DFT results

With HSE06, we obtain for a F_O-N_O pair in MgO (Fm-3m, No. 225) (charge +1, spin 1/2, about C2 symmetry, nucleus: F with 6 Mg at 2.17 to 2.25 Å, part of the defect, 2.98 Å from the atom with the most spin) (remark: in a test radical the isotropic part was over 25% off the all-electron value) a principal value of A(¹⁹F) with the smallest magnitude of -11.4 MHz, a principal fluorine-19 hyperfine coupling of intermediate magnitude of -14.3 MHz, a principal value of A(¹⁹F) with the largest magnitude of -14.4 MHz and a core contribution to the ¹⁹F Fermi-contact hyperfine coupling of 0.94 MHz.
With HSE06, we obtain for a F_O-Ga_Hf pair in HfZrO4 (Pc, No. 7) (polar orthorhombic phase, Hf and Zr in alternate (001) planes, charge -1, spin 1/2, on the O site with 2 Hf and 1 Zr at a mean 2.11 Å, about C1 symmetry, nucleus: F with 1 Hf at 2.07 Å and 1 Zr at 2.20 Å, part of the defect, 2.54 Å from the atom with the most spin) (remark: this charge is never the stable one; in a test radical the isotropic part was over 25% off the all-electron value) a principal value of A(¹⁹F) with the smallest magnitude of 271 MHz, a principal fluorine-19 hyperfine coupling of intermediate magnitude of 272 MHz, a principal value of A(¹⁹F) with the largest magnitude of 359 MHz and a core contribution to the ¹⁹F Fermi-contact hyperfine coupling of -13.5 MHz.